Computed values

| formula | space group | functional | result |
|---|---|---|---|
| Ba1 Cl8 Pu1 Tl2 | #10 | r²SCAN+rVV10 | magnetic moment on the plutonium atom 4.02 μ_B |
| Eu1 Ga1 H1 Sn1 | #156 | r2SCAN meta-GGA | magnetic moment on the europium atom 6.74 μ_B |
| Cl8 Mn2 Pu1 Rb1 | #155 | r²SCAN+U+rVV10 | magnetic moment on the manganese atom 4.26 μ_B; magnetic moment on the plutonium atom 4.74 μ_B |
| Am2 O8 P2 Sr1 | #166 | r2SCAN meta-GGA | magnetic moment on the americium atom 6.25 μ_B |
| Br6 Ca1 Pu1 | #148 | r²SCAN+U | magnetic moment on the plutonium atom 4.06 μ_B; magnetic moment on the bromine atom -0.04 μ_B |
| Ag2 Cr2 Rh1 S6 | #12 | r2SCAN meta-GGA | magnetic moment on the chromium atom 2.55 μ_B |
| Ce2 Cs2 Np1 S6 | #12 | r²SCAN+rVV10 | magnetic moment on the cerium atom 0.95 μ_B; magnetic moment on the neptunium atom 3.00 μ_B |
| Ti6PtGa | Pm-3 | r2SCAN meta-GGA | magnetic moment on the titanium atom 0.07 μ_B |
| Br2 Cl6 Tl3 U1 | #12 | r²SCAN+rVV10 | magnetic moment on the uranium atom 1.11 μ_B |
| Y2MnRu3 | P63/mmc | r2SCAN meta-GGA | magnetic moment on the manganese atom 3.65 μ_B; magnetic moment on the ruthenium atom -0.44 μ_B |
| Mn1 Ni1 Rh1 Sn1 | #216 | r2SCAN meta-GGA | magnetic moment on the manganese atom 3.96 μ_B; magnetic moment on the nickel atom 0.57 μ_B; magnetic moment on the rhodium atom 0.43 μ_B |
| Cu2 Fe5 Ni5 | #12 | r2SCAN meta-GGA | magnetic moment on the copper atom 0.07 μ_B |
| O8 Pu1 Rb1 V2 | #12 | r2SCAN meta-GGA | magnetic moment on the plutonium atom 2.70 μ_B |
| Ir1 Ni8 S8 | #225 | r2SCAN meta-GGA | magnetic moment on the nickel atom 0.36 μ_B; magnetic moment on the iridium atom 0.03 μ_B |
| Li2 Mg1 O4 Rh1 | #10 | r2SCAN meta-GGA | magnetic moment on the rhodium atom 0.49 μ_B |
| Gd1 O4 Rb5 | #59 | r²SCAN+rVV10 | magnetic moment on the gadolinium atom 6.81 μ_B |
| CoMn5(PO4)6 | P1 | r²SCAN+U | magnetic moment on the cobalt atom 3.04 μ_B |
| Fe1 Ir1 Y1 | #74 | r2SCAN meta-GGA | magnetic moment on the yttrium atom -0.20 μ_B; magnetic moment on the iron atom 2.91 μ_B; magnetic moment on the iridium atom 0.33 μ_B |
| C28H26N4NiO10 | #2 | r²SCAN+rVV10 | magnetic moment on the nickel atom 1.65 μ_B |
| Te4 V1 Zr1 | #10 | r²SCAN+rVV10 | magnetic moment on the vanadium atom 1.77 μ_B |
| Mn6 Ni1 Rh1 | #123 | r2SCAN meta-GGA | magnetic moment on the nickel atom 0.41 μ_B; magnetic moment on the rhodium atom 0.14 μ_B |
| Mn1 Ni5 | #38 | r2SCAN meta-GGA | magnetic moment on the manganese atom 3.51 μ_B |
| Ce1 Mo1 O6 Zr1 | #102 | r²SCAN+U | magnetic moment on the cerium atom 0.14 μ_B; magnetic moment on the molybdenum atom 1.10 μ_B |
| Ag1 La5 Ni2 | #140 | r2SCAN meta-GGA | magnetic moment on the nickel atom 0.10 μ_B; magnetic moment on the silver atom 0.05 μ_B |
| Be2 H8 Na1 Pu1 | #147 | r2SCAN meta-GGA | magnetic moment on the plutonium atom 4.33 μ_B |
| Ag2 Te6 Ti1 V2 | #12 | r²SCAN+rVV10 | magnetic moment on the titanium atom 0.19 μ_B; magnetic moment on the vanadium atom 2.10 μ_B |
| Se5 Tl2 U2 | #64 | r²SCAN+rVV10 | magnetic moment on the uranium atom 2.00 μ_B |
| Hf1 Sc3 Zn8 | #156 | r2SCAN meta-GGA | magnetic moment on the hafnium atom 0.56 μ_B |
| As4 Ir1 La2 Ni3 | #115 | r2SCAN meta-GGA | magnetic moment on the iridium atom 0.40 μ_B |
| I6 In2 Np1 Tl1 | #146 | r²SCAN+U | magnetic moment on the neptunium atom 3.87 μ_B |
| Gd1 I6 Na3 | #5 | r²SCAN+rVV10 | magnetic moment on the gadolinium atom 7.01 μ_B |
| Cl6 Rb2 Ti1 Tl1 | #59 | r²SCAN+U+rVV10 | magnetic moment on the titanium atom 0.83 μ_B |